Simulation summary

Ge(100)-2×1:H, with a single H on every dimer atom, reaction Ge-H* + BuSH → Ge-SBu* + H2 (BuSH = butanethiol), 1.28 nm² cell / r²SCAN+rVV10 (remark: this method missed its lab check on barriers) / reaction barrier from the adsorbed state 1.67 eV / energy of the transition state with respect to the separated reactants 1.28 eV
the reaction HCl* → Cl* + H* on Al/Ir-terminated IrAl(110) / r²SCAN+rVV10//rev-vdW-DF2 (remark: not checked against measurements) / energy of reaction with all species adsorbed separately -1.56 eV
α-cristobalite SiO2(101) surface with a single-silanol density of 4.9 nm⁻², reaction O-AlMe(OiPr)* + H → O-AlMe(OCMe2)* + H2 (hydrogen abstraction by a radical; following O-H* + AlMe2(OiPr) → O-AlMe(OiPr)* + CH4; the grafted Al is bonded to one O and one OH of the surface), 1.63 nm² cell / rev-vdW-DF2//r²SCAN+rVV10 (remark: not checked against measurements) / energy barrier measured from the adsorbed state -0.02 eV / E_TS − E(separated reactants) -0.13 eV / reverse activation barrier measured from the adsorbed final state 0.53 eV / overall activation energy, largest rise from any state to a later one, with desorption included 0.07 eV
H⁺ bound to O at the 180° (010) domain wall in orthorhombic Pca2_1 ZrO2, with the tetragonal pattern reversed and the polar layers in register, which is locally Pbca, charge +1, defect at (0.25, 0.75, 0.25) of the non-polar parent's cell, 3-fold O site, one defect per 54 Å² of wall, wall moving with oxygen crossing the cation plane / r²SCAN+rVV10 (remark: not checked against measurements; uncorrected for its images' field, which can attract the wall) / energy barrier for the domain wall to step through the defect in the easier direction 0.655 eV / energy barrier for the DW to step through the point defect, hard direction of motion 0.697 eV / overall energy barrier for the domain wall to pass the defect, easier direction 0.727 eV / maximum cumulative energy rise as the domain wall passes the defect, harder direction 0.744 eV
Mg_Ta in a-Cu50Ta50, mean over sites / r2SCAN (remark: not checked against measurements; a learned potential made the glass; only 2 sites gave a value) / substitution energy with bulk Mg and bulk Ta as reference states 0.75 eV
process NH2OH + Si(NH2)3(N(SiH3)2) → Si(NH2)3(ONH2) + SiH3(NHSiH3) in the aqueous phase, undissociated molecules at 1 mol/L in pure water, no explicit solvent / LC-ωPBE-D3(BJ)/SMD//B3LYP-D4 (remark: checked against only a few measurements) / reaction Gibbs energy Δ_rG at 25 °C -20.0 kJ/mol
transformation of surface-bound MoO(NH2)Cl into surface-bound MoO(HCl)(NH) on the Mo/N-terminated (001) facet of β-phase Mo2N / RPBE//rev-vdW-DF2 (remark: this method puts whole depositions too far uphill) / energy of reaction with all species adsorbed separately 1.59 eV
clean β-Ga2O3(010) surface, surface Ga atom (bonded to 3 O, and to O of the adsorbate; 0.1 Å below the adsorbate-free surface's top heavy atom) beside the adsorbed product of the step MoO2Cl2 → MoO2Cl* + Cl*, coverage 0.73 per nm² / PBEsol ΔSCF on r²SCAN+rVV10 geometries (remark: its lab check passed, but had no case like this; the surface is metastable, as it has a lower form; its calibration, in a metal, may not carry over; the product may have lower forms) / Ga 2p3/2 binding energy (referenced to the vacuum level of the adsorbate-free surface, calibrated to one measured line) 1122.79 eV
a 3-atom Mg cluster on monolayer WSe2, lowest form found, unreacted with the surface / r²SCAN+rVV10 (remark: this method missed its lab check) / E_b/n relative to isolated adatoms (positive = attractive) 0.36 eV / adatom detachment energy (one atom, final state an isolated adatom) 0.71 eV / E/atom above the bulk metal 1.19 eV / binding energy per atom relative to free atoms (positive = bound) 0.62 eV
a-In–Ga–Zn–O with cation ratio In:Ga:Zn = 1:4:1, Ga atom (bonded to 4 O; 3.66 Å from the defect) at an O vacancy (charge 0; the missing O was bonded to 1 In and 1 Ga; nearest metals Ga at 1.6 Å, In at 1.7 Å, Ga at 2.8 Å, Zn at 3.0 Å and Ga at 3.7 Å) / HSE06 on r²SCAN geometries (remark: such values missed their lab check; a learned potential made the glass) / NQCC C_Q for Ga-71 -13.0 MHz
rhombohedral ZnInGaO4 (IGZO) (space group No. 160), Sr_In center / DD-RSH-CAM (remark: a lower state may be missing; this method missed its lab check on levels) / ZPL energy for electron capture by the 0 charge state 2.80 eV / structural relaxation energy after a defect of charge 0 captures an electron 1.22 eV / mean phonon energy of the q → q − 1 electron-capture transition with q = 0 43 meV / lower limit on the Huang–Rhys factor for electron capture by a center of charge 0 28.3 / classical electron capture barrier for charge state 0 0.52 eV / peak photon energy emitted if electron capture by the 0 charge state is radiative 1.58 eV
wurtzite gallium mononitride (space group No. 186), Pb_Ga center / r2SCAN (remark: this charge state isn't settled) / shortest Pb–N bond length, q = -1 2.26 angstrom / magnitude of the Pb displacement from its lattice site for defect charge -1 0.17 angstrom
hydrogenated amorphous silicon nitride (a-SiN:H, 20 at.% H, Si44N62H26 supercell), one CO2 molecule, at one cell's lowest site, centred 2.61 Å from the nearest atom of the undisturbed glass, closest contact O to H 2.14 Å / PBE0-D3(BJ) on r²SCAN+rVV10 geometries (remark: not checked against measurements; the glass is a bond-switching model; for the intact gas, which may also react with the glass) / insertion energy (from the gas phase, negative when bound) -0.63 eV
cubic ordered In0.75Al0.25As (space group No. 215), Cr_Al center, an ordered alloy / r²SCAN+rVV10 with HSE06 band edges (remark: this method missed its lab check) / maximum stable charge state, q_max 1 e / minimum stable charge state -1 e
a-InGaO (In:Ga = 1:1), O atom (neighbours In at 2.17 Å (which has 6 O), In at 2.18 Å (6 O), In at 2.20 Å (5 O), In at 2.24 Å (4 O); 3.14 Å from the defect) at an O vacancy holding one H (charge -1; as H on metal; the missing O was bonded to 4 In; nearest metals In at 2.1 Å, In at 2.3 Å, In at 2.3 Å, In at 2.6 Å and Ga at 3.1 Å) / r2SCAN (remark: such values missed their lab check; a learned potential made the glass; it may ionize in a larger cell; metals trap two of the electrons, and in HSE06 such forms are almost never as stable as charge +1) / oxygen-17 quadrupolar coupling C_Q -1.53 MHz / asymmetry parameter η of the electric field gradient tensor 0.65
a-In–Ga–Zn–O with cation ratio In:Ga:Zn = 4:2:3, 16 Ga atoms, defect-free, quenched sample 3 / r2SCAN (remark: not checked against measurements; a learned potential made the glass) / standard deviation of the initial-state Ga 1s core-level shift across atoms 0.26 eV / most negative initial-state Ga 1s XPS chemical shift from the mean binding energy -0.55 eV / highest initial-state Ga 1s binding energy minus the mean for the same atoms 0.44 eV
polar orthorhombic (Pca21) HfO2 with Gd on 6.25% of the cation sites and compensating vacancies on 1.56% of the O sites, (111) film at +1% biaxial strain, one quasi-random Hf30Gd2O63 cell, single domain, axis 1 the long one and 3 along the polarization as counted from fluorite / LDA (remark: not checked against measurements) / e33 piezoelectric coefficient -1.32 C/m² / e31 piezoelectric coefficient -1.28 C/m² / e32 piezoelectric coefficient -1.36 C/m² / e15 piezoelectric coefficient -0.15 C/m² / e24 piezoelectric coefficient 0.70 C/m²
cubic MgO (magnesium monoxide) (space group No. 225), Nb_Mg center, charge +3, no free-carrier scattering, 1e20 defects/cm³ / HSE06 (partly with r²SCAN force constants) + T-matrix and Boltzmann transport (remark: the same calculation in r2SCAN missed its lab check on dopants that give free carriers; the defect's scattering is probably a little low) / κ_L (300 K, defect IFC perturbation only) 43.1 W/m·K
Mo(110), with half a layer of O in threefold hollows (2×1), etch step HCl(g) → Cl (on 3 Mo) + H (on 1 O) (HCl splitting its H-Cl bond, starting over Mo and O), 1.12 nm² cell / r²SCAN+rVV10 / ΔZPE_ads (before reaction) 0.05 eV / ZPE correction to the reaction energy (separated reactants → product) 0.14 eV
reaction NiCp(NO)(g) + 4 SiH3Cl(g) → NiSi2(s) + 2 SiCl2(g) + 2 C2H2(g) + CO(g) + 5 H2(g) + NH3(g) / r²SCAN+rVV10//rev-vdW-DF2 (remark: this method missed its lab check, putting depositions too far uphill) / reaction energy (electronic) 4.40 eV / Δ_rG at 200 °C, p_i = 1 bar for every gas 0.19 eV / Δ_rG at 300 °C, p_i = 1 bar for every gas -0.62 eV / Δ_rG at 400 °C, p_i = 1 bar for every gas -1.44 eV
gaseous SbI⁺, doublet, cation of: antimony monoiodide / ωB97X-D3(BJ) / Sb–I interatomic distance 2.528 angstrom
electron-attachment-induced NSi2H6 loss from gas-phase GaCl2(NSi2H6) giving GaCl2⁻ / ωB97M-V//ωB97X-D3(BJ) (remark: not checked against measurements) / thermodynamic threshold energy at 0 K 0.78 eV
interstitial chlorine in amorphous indium gallium oxide (In:Ga = 1:2), at a site where it rests at charge -1 as a chloride ion, with Cl bonded to Ga at 2.45 Å, In at 2.50 Å, In at 2.67 Å, Fermi level at the conduction band minimum, against ½Cl2 / HSE06 (relaxed in HSE06) (remark: a learned potential made the glass; not checked against measurements; one site in one model; includes a lasting rearrangement of the glass) / formation energy in charge state -1 -0.38 eV
Cu (space group Fm-3m), Mn on Cu's site at the top of the slip by 1/2[1-10] on (110) / PBEsol on r²SCAN geometries (remark: not checked against measurements) / segregation energy at the site closest to the fault plane (negative = bound) 0.074 eV / segregation energy at the lowest-energy site near the fault (negative = bound) -0.036 eV